| formula | symmetry | case | theory | remark | overall reaction energy per removed atom [eV] |
|---|---|---|---|---|---|
| CuCl2 (bulk) | C2/m | etch reaction CuCl2(s) + HNMe2(g) → CuCl(NMe2)(g) + HCl(g) | RPBE//r²SCAN+rVV10 | only r2SCAN+rVV10 has a lab check's verdict | 0.60 |
| chlorinated monoclinic HfO2(-111) surface at a Cl coverage of 9.2 nm⁻² | - | reaction Hf* + 4 Cl* + 2 PF3(g) → Hf vacancy + HfCl4(PF3)2(g) at a top Hf atom (originally bonded to 4 O and 3 Cl), periodic surface cell, 1.31 nm² in area | r²SCAN+rVV10 | not checked against measurements; includes the strain of a crowded layer; may include a rearrangement of the surface | 0.86 |
| CdF2 (bulk) | Fm-3m | etch reaction CdF2(s) + 2 pyridine(g) → CdF2(py)2(g) (py = pyridine) | HSE06-D3(BJ)//r²SCAN+rVV10 | only r2SCAN+rVV10 has a lab check's verdict | 1.16 |
| CuCl (bulk) | F-43m | etch reaction CuCl(s) + NH3(g) → CuCl(NH3)(g) | r²SCAN+rVV10 | - | 0.57 |
| BaF2(111) | - | reaction Ba* + 2 F* + 2 H2(g) → Ba vacancy + BaH2(g) + 2 HF(g) at a top Ba atom (originally bonded to 7 F), 1.48 nm² cell | rev-vdW-DF2//r²SCAN+rVV10 | r2SCAN+rVV10 missed its lab check on which materials etch | 10.33 |
| LiF (100) | - | reaction Li* + F* + 2 PEt3(g) → Li vacancy + LiF(PEt3)2(g) at a top Li atom (originally bonded to 5 F), periodic surface cell, 1.18 nm² in area | rev-vdW-DF2//r²SCAN+rVV10 | not checked against measurements | 2.45 |
| ZnF2 (110) | - | reaction Zn* + 2 F* + Hdmae(g) → Zn vacancy + ZnF(dmae)(g) + HF(g) (dmae = 2-dimethylaminoethoxide) at a top Zn atom (originally bonded to 5 F), periodic surface cell, 1.65 nm² in area | ωB97M-V//r²SCAN+rVV10 | r2SCAN+rVV10 missed its lab check on which materials etch | 3.55 |
| fluorinated rutile SnO2(110) (9.3 F/nm²) | - | reaction Sn* + 4 F* + THF(g) → Sn vacancy + SnF4(THF)(g) at a top Sn atom (originally bonded to 5 O and 1 F), periodic surface cell, 1.29 nm² in area | HSE06-D3(BJ)//r²SCAN+rVV10 | not checked against measurements; sensitive to the slab's thickness | 4.73 |
| bulk ZrF4 | C2/c | etch reaction ZrF4(s) + NMe3(g) → ZrF4(NMe3)(g) | r²SCAN+rVV10 | - | 1.36 |
| (01-12) GaF3 at the fivefold site | - | reaction Ga* + 3 F* + 3 CH3SH(g) → Ga vacancy + Ga(SCH3)3(g) + 3 HF(g) at a top Ga atom (originally bonded to 5 F), periodic surface cell, 2.01 nm² in area | ωB97M-V//r²SCAN+rVV10 | r2SCAN+rVV10 missed its lab check on which materials etch | 4.11 |
| CaF2 (111) | - | reaction Ca* + 2 F* + 2 HCOOH(g) → Ca vacancy + Ca(HCOO)2(g) + 2 HF(g) at a top Ca atom (originally bonded to 7 F), periodic surface cell, 1.52 nm² in area | HSE06-D3(BJ)//r²SCAN+rVV10 | r2SCAN+rVV10 missed its lab check on which materials etch | 5.56 |
| ScF3(100) at its sixfold site | - | reaction Sc* + 3 F* + 3 HI(g) → Sc vacancy + ScI3(g) + 3 HF(g) at a top Sc atom (originally bonded to 6 F), 1.62 nm² cell | ωB97M-V//r²SCAN+rVV10 | r2SCAN+rVV10 missed its lab check on which materials etch; includes a rearrangement of the surface; the vacancy's form may be peculiar to r2SCAN+rVV10 | 5.33 |
| bulk SrF2 | Fm-3m | etch reaction SrF2(s) + 2 CH3OH(g) → Sr(OCH3)2(g) + 2 HF(g) | ωB97M-V//r²SCAN+rVV10 | only r2SCAN+rVV10 has a lab check's verdict | 6.04 |
| fluorinated anatase TiO2(101), with 10.3 F per nm² | - | reaction Ti* + 4 F* + 2 Ga(NMe2)3(g) → Ti vacancy + TiF2(NMe2)2(g) + 2 GaF(NMe2)2(g) at a top Ti atom (originally bonded to 4 O and 2 F), periodic surface cell, 1.16 nm² in area | rev-vdW-DF2//r²SCAN+rVV10 | r2SCAN+rVV10 missed its lab check on which materials etch | 3.17 |
| CuO (bulk) | P21/c | etch reaction CuO(s) + 2 HCl(g) + PMe3(g) → CuCl2(PMe3)(g) + H2O(g) | HSE06-D3(BJ)//r²SCAN+rVV10 | only r2SCAN+rVV10 has a lab check's verdict; r2SCAN+rVV10 distorts this crystal's cell | -1.36 |
| bulk CoCl2 | R-3m | etch reaction CoCl2(s) + 2 H2O(g) → Co(OH)2(g) + 2 HCl(g) | r²SCAN+rVV10 | - | 3.96 |
| (100)-oriented MgO with a clean surface | - | reaction Mg* + 2 HCl(g) + CH3CN(g) → Mg vacancy holding 2 H + MgCl2(CH3CN)(g) at a top Mg atom (originally bonded to 5 O), periodic surface cell, 1.41 nm² in area | ωB97M-V//r²SCAN+rVV10 | not checked against measurements | 0.00 |
| fluorinated α-phase Al2O3(0001) with 10.2 F per square nanometre | - | reaction Al* + 3 F* + 2 iPrOH(g) → Al vacancy + AlF(OiPr)2(g) + 2 HF(g) at a top Al atom (originally bonded to 3 F and 3 O), after surface restructuring, in a cell of 1.37 nm² | r²SCAN+rVV10 | this method missed its lab check on which materials etch; the surface has many rebuilt forms, and lower ones may exist | 5.76 |
| adatom-bearing Ni(111) | - | reaction Ni* + 4 CO(g) → Ni(CO)4(g) at the added Ni atom (originally bonded to 3 Ni), periodic surface cell, 1.30 nm² in area | rev-vdW-DF2//r²SCAN+rVV10 | not checked against measurements | -3.98 |
| HfF4 (-111) | - | reaction Hf* + 4 F* + 2 Si(CH3)3(OCH3)(g) → Hf vacancy + HfF2(OCH3)2(g) + 2 SiF(CH3)3(g) at a top Hf atom (originally bonded to 6 F), periodic surface cell, 1.78 nm² in area | rev-vdW-DF2//r²SCAN+rVV10 | r2SCAN+rVV10 missed its lab check on which materials etch | 2.09 |
| MgF2 (110) | - | reaction Mg* + 2 F* + Zn(C2H5)2(g) → Mg vacancy + MgF(C2H5)(g) + ZnF(C2H5)(g) at a top Mg atom (originally bonded to 5 F), periodic surface cell, 1.58 nm² in area | r²SCAN+rVV10 | this method missed its lab check on which materials etch | 7.11 |
| β-PbF2(111) | - | reaction Pb* + 2 F* + 2 H2(g) → Pb vacancy + PbH2(g) + 2 HF(g) at a top Pb atom (originally bonded to 7 F), 1.35 nm² cell | HSE06-D3(BJ)//r²SCAN+rVV10 | r2SCAN+rVV10 missed its lab check on which materials etch; may include a rearrangement of the surface; the vacancy's form may be peculiar to r2SCAN+rVV10 | 4.98 |
| α-AlF3(01-12), 5c site | - | reaction Al* + 3 F* + NMe3(g) → Al vacancy + AlF3(NMe3)(g) at a top Al atom (originally bonded to 5 F), periodic surface cell, 1.92 nm² in area | ωB97M-V//r²SCAN+rVV10 | not checked against measurements | 3.40 |
| (100)-oriented CaO with a clean surface | - | reaction Ca* + 2 HCl(g) + 2 pyridine(g) → Ca vacancy holding 2 H + CaCl2(py)2(g) (py = pyridine) at a top Ca atom (originally bonded to 5 O), periodic surface cell, 1.37 nm² in area | HSE06-D3(BJ)//r²SCAN+rVV10 | not checked against measurements | -2.10 |
| fluorinated monoclinic ZrO2(-111), with 18.0 F per nm² | - | reaction Zr* + 4 F* + 3 SiH4(g) → Zr vacancy + ZrH3F(g) + 3 SiH3F(g) at a top Zr atom (originally bonded to 6 F; already out on the surface, 6.4 Å from its lattice site), in a rebuilt form of the surface, 1.33 nm² cell | rev-vdW-DF2//r²SCAN+rVV10 | r2SCAN+rVV10 missed its lab check on which materials etch; the surface has many rebuilt forms, and lower ones may exist; the surface is metastable, as it has a lower form | 5.71 |